Simulation summary

GGA-PBEsol gives LiCaGa (space group Pnma) a magnetic moment of 0.00 μ_B/atom.